{"formula": "BeCl2 in solid form", "case": "framework structure in space group I41/acd, primitive cell of 16 formula units", "xc": "PBE0-D4//rev-vdW-DF2", "remark": "the same calculation in rev-vdW-DF2 missed its lab check on differences between like compounds; melting and decomposition are ignored", "log₁₀[p_vap(25 °C)/Pa]": -10.2, "log₁₀[p_vap(250 °C)/Pa]": 0.3, "log₁₀[p_vap(300 °C)/Pa]": 1.6, "log₁₀[p_vap(350 °C)/Pa]": 2.7, "sublimation temperature T_sub at a vapour pressure of 1 mmHg [K]": 597}
{"formula": "solid Cr(C12H18)(CO)3 (C12H18 has SMILES Cc1c(C)c(C)c(C)c(C)c1C)", "case": "molecular crystal, space group Pbca, Z = 8", "xc": "rev-vdW-DF2", "remark": "this method missed its lab check on differences between like compounds; melting and decomposition are ignored; this method overstates metal-organics' vapor pressures, on average over tenfold; this functional's sublimation energies depend on the pseudopotentials", "log₁₀[p_vap(25 °C)/Pa]": -4.8, "log₁₀[p_vap(125 °C)/Pa]": 0.5, "log₁₀[p_vap(175 °C)/Pa]": 2.3, "log₁₀[p_vap(225 °C)/Pa]": 3.6, "sublimation temperature T_sub at a vapour pressure of 1 mmHg [K]": 444}